Simulation summary

DFT-r2SCAN gives Ni7Si (space group P4/mmm) a square root of the Fermi-surface average of v_F² of 2.38 10⁵ m/s, a plasma frequency along the a axis of 3.77 eV, an intraband plasma frequency for b-axis polarisation of 3.77 eV and an unscreened plasma frequency along c of 2.64 eV.
DFT-r2SCAN predicts that ScVRu2 (space group Fm-3m) has a square root of the Fermi-surface average of v_F² of 5.51 10⁵ m/s, a plasma frequency along the a axis of 3.17 eV, an intraband plasma frequency for b-axis polarisation of 3.17 eV and an unscreened plasma frequency along c of 3.17 eV.